Task: estimate the r²SCAN+rVV10 result for the band of the O-H stretch of OH bonded to Si and Zr (one mode per cell) at the reacting site before the step Zr-O-H* + HfCl4 → Zr-O-HfCl3* + HCl (earlier: ZrCl4 binds at O-H and loses Cl as HCl, then H2O replaces the grafted group's Cl with OH, releasing HCl (three times)) on α-cristobalite SiO₂(101) with a single-silanol density of 4.9 nm⁻² (1.6 nm² cell).
Answer: average length of the stretching bonds 0.969 Å and axial component of the bond's Cartesian interatomic force constant 46.5 eV/Å²